DFT results

Rh (space group Fm-3m), free-standing 1.71 nm thick (100) film, 9 atomic layers
functional: r2SCAN meta-GGA
DOS at E_F: 1.28 states/(eV atom)

intermetallic NiAl (space group Pm-3m, No. 221), randomly distributed substitutional Al on Ni sites, 6.1 per 100 lattice sites, or 12% of the Ni sites
functional: LDA on PBEsol geometries
DOS at E_F: 0.32 states/(eV atom)

Ir (space group Fm-3m, No. 225), B atoms randomly occupying interstitial sites, 12.0 per 100 lattice sites
functional: r2SCAN on PBEsol geometries
DOS at E_F: 0.94 states/(eV atom)